Simulation summary

When the reaction RuCp2(g) + 25/2 O2(g) → Ru(s) + 10 CO2(g) + 5 H2O(g) is calculated with ωB97M(2) with measured sublimation enthalpies (remark: the same calculation in ωB97M-V missed its lab check), the reaction enthalpy at 298 K is -54.32 eV.

When a PbTiO$_{3}$(001) thin-film capacitor (polar tetragonal P4mm phase) with Ir-terminated IrAl(001) electrodes at zero bias (short circuit) (17 cation planes thick, ending in PbO, CsCl-type IrAl strained to fit the film, abrupt single-domain model) is calculated with r²SCAN+rVV10 (remark: not checked against measurements; the electrode is strained by up to 8.3%), the out-of-plane polarization in the film's middle as a share of the bulk's is 100 %.